Simulation summary

r2SCAN+rVV10 predicts that I6Na3RbTl2 [#12] has a mean Bader charge on rubidium atoms of 0.81 e, a mean Bader charge on sodium atoms of 0.87 e, a mean Bader charge on thallium atoms of 0.59 e and a mean Bader charge on iodine atoms of -0.77 e.
r²SCAN predicts that Ag2CoH9Rb3 [#166] has a mean Bader charge on rubidium atoms of 0.80 e, a mean Bader charge on cobalt atoms of 0.47 e, a mean Bader charge on silver atoms of 0.24 e and a mean Bader charge on hydrogen atoms of -0.37 e.
r²SCAN predicts that Ru (ruthenium) [#42] has a mean Bader charge on ruthenium atoms of 0.00 e.
r²SCAN predicts that As4Ca3Ni4 [#47] has a mean Bader charge on calcium atoms of 1.41 e, a mean Bader charge on nickel atoms of -0.20 e and a mean Bader charge on arsenic atoms of -0.85 e.
r²SCAN predicts that Ga2Sc3Zn4 [#12] has a mean Bader charge on scandium atoms of 1.48 e, a mean Bader charge on zinc atoms of -0.65 e and a mean Bader charge on gallium atoms of -0.93 e.
r2SCAN+U gives CaFe5O7 [Cmcm] a mean Bader charge on calcium atoms of 1.56 e, a mean Bader charge on iron atoms of 1.60 e and a mean Bader charge on oxygen atoms of -1.37 e.
r²SCAN predicts that Fe4Ni3Pt4 [Immm] has a mean Bader charge on iron atoms of 0.63 e, a mean Bader charge on nickel atoms of 0.16 e and a mean Bader charge on platinum atoms of -0.75 e.
r²SCAN predicts that Co8IrS8 [#225] has a mean Bader charge on cobalt atoms of 0.51 e, a mean Bader charge on iridium atoms of 0.50 e and a mean Bader charge on sulfur atoms of -0.57 e.
r²SCAN predicts that FeNNb [#129] has a mean Bader charge on iron atoms of -0.03 e, a mean Bader charge on niobium atoms of 1.72 e and a mean Bader charge on nitrogen atoms of -1.69 e.
r2SCAN+rVV10 predicts that C14H16N2O8Zn [#2] has a mean Bader charge on nitrogen atoms of -0.73 e, a mean Bader charge on hydrogen atoms of 0.24 e, a mean Bader charge on zinc atoms of 1.44 e, a mean Bader charge on carbon atoms of 0.37 e and a mean Bader charge on oxygen atoms of -1.13 e.
r²SCAN gives Sr2CaPd [Cmcm] a mean Bader charge on strontium atoms of 1.02 e, a mean Bader charge on calcium atoms of 0.51 e and a mean Bader charge on palladium atoms of -2.55 e.
r²SCAN gives Lu3Co [Pnma] a mean Bader charge on lutetium atoms of 0.84 e and a mean Bader charge on cobalt atoms of -2.53 e.